Computed values

DFT-PBEsol run on Ni2CuAl3 (space group P21/m), neutral Cu-on-Ni antisite (site 2 of 2), 24-atom cell, from the pure elements finished: ΔE_f = 0.95 eV
DFT-r2SCAN run on magnesium zinc oxide MgZn7O8 (space group C2/m, monoclinic), neutral O(i), vs. pure elements, 48 atoms/cell finished: ΔE_f = 1.94 eV
r²SCAN+D3(BJ) run on Ga4In4SSe7 (space group P1, triclinic), neutral V(Ga) (site 4 of 4), vs. pure elements, 32 atoms/cell finished: ΔE_f = 2.60 eV
DFT-r2SCAN run on magnesium palladium copper oxide MgPdCuO4 (space group Imma, orthorhombic), neutral V(Pd), vs. pure elements, 28 atoms/cell (remark: doubtful) finished: ΔE_f = 4.25 eV
r²SCAN+D3(BJ) run on β2-F6Na2Th, neutral H(i), vs. pure elements, 27 atoms/cell finished: ΔE_f = 3.68 eV
DFT-HSE06 run on Ag4SnBi (space group F-43m), neutral H interstitial, 24-atom cell, from the pure elements (remark: doubtful: it includes the strain energy of another functional's geometry) finished: ΔE_f = 0.58 eV
DFT-r2SCAN run on RbKMgH₄ (space group I4mm), neutral rubidium antisite on the potassium site, vs. pure elements, 63 atoms/cell finished: ΔE_f = 0.06 eV
DFT-r2SCAN run on Cl2N3S2V (space group P-1, triclinic), neutral Va(N) (next to 1 S and 1 V), vs. pure elements, 32 atoms/cell (remark: doubtful: it includes the strain energy of another functional's geometry) finished: ΔE_f = -0.36 eV